Computed values

compound  system  theory  remark  result
MoCl4(ads) → MoCl3(ads) + Cl(ads) on Mo(110) at a CO precoverage of 10.7 nm⁻²  surface cell area 1.12 nm²  rev-vdW-DF2  this method missed its lab check on clean surfaces' barriers; it may split as it lands; a ligand has nearly left the adsorbed molecule; the saddle has no imaginary mode on a rigid slab  forward barrier Ea,fwd, referenced to the adsorbed reactant 0.25 eV
reaction Ir(C2H4)2(acac)* → Ir(CH3C(O)CC(CH3)O)(C2H4)2* + H* on Ir(111) precovered with 6.2 CH3 per nm²  1.61 nm² cell, acac: acetylacetonate  RPBE//rev-vdW-DF2  the reactant is unbound in this method, so this means little  forward barrier Ea,fwd, referenced to the adsorbed reactant 3.92 eV
reaction Ru(C6H6)(tmm)* → Ru(CH2C(CH)CH2)(C6H6)* + H* on Ru(0001) precovered with 3.1 tmm per nm²  1.59 nm² cell, tmm: trimethylenemethane  RPBE//rev-vdW-DF2  the reactant is unbound in this method, so this means little  forward barrier Ea,fwd, referenced to the adsorbed reactant 3.23 eV
reaction AlH(N(CH3)2)* → Al(N(CH3)2)* + H* on Al-terminated Ni2Al3(10-11)  -  rev-vdW-DF2  this method missed its lab check; an earlier saddle may be higher  forward barrier Ea,fwd, referenced to the adsorbed reactant 0.53 eV
reaction Ni(cyclo[CCHCHCHCH])(CH2CHCH2)* → Ni(CH2CHCH2)* + cyclo[CCHCHCHCH]* on Ni/Si-terminated NiSi(010) (axes b < a < c)  -  RPBE//rev-vdW-DF2  an adsorbate's ring lies on the surface, and has nearly left its metal  forward barrier Ea,fwd, referenced to the adsorbed reactant 0.38 eV
reaction CoO(iPr-amd)* → Co(iPr-amd)* + O* on Co(0001)  iPr-amd: N,N'-diisopropylacetamidinate  rev-vdW-DF2  this method missed its lab check; the barrier may be far too high, as the path may not begin at the reactant's lowest pose  forward barrier Ea,fwd, referenced to the adsorbed reactant 0.71 eV
the reaction HfHNF* → HfNF* + H* on Hf/N-terminated HfN(100)  -  r²SCAN+rVV10//rev-vdW-DF2  the same calculation in rev-vdW-DF2 missed its lab check  forward barrier Ea,fwd, referenced to the adsorbed reactant 0.96 eV
reaction N2H4* → 2 NH2* on Rh(211) precovered with 1.7 (MeCp) per nm²  surface cell area 1.78 nm²  optB88-vdW//rev-vdW-DF2  the same calculation in rev-vdW-DF2 missed its lab check on clean surfaces' barriers; the layer has a lower arrangement that the search missed  forward barrier Ea,fwd, referenced to the adsorbed reactant 0.39 eV; reverse reaction barrier with respect to separately adsorbed products 2.65 eV